Crystal & Space group & Case & Functional & Remark & Calculated band gap [eV] & expt. \\
\hline
Ag$_{2}$SnTe$_{3}$ & Immm & - & DFT-HSE06 & - & 0.00 & Ag2SnTe3 (phase not stated): band gap 0.08 eV (thermal gap, transport) \\
P$_{2}$N$_{3}$Se & Cmc2$_{1}$ & nonmagnetic calculation & r2SCAN+rVV10 & - & 0.00 & - \\
GeReO$_{4}$ & Cmmm & - & DFT-HSE06 & - & 1.91 & - \\
TbFeO3 & Pnma & - & DFT-r2SCAN & 4f levels left out & 1.66 & - \\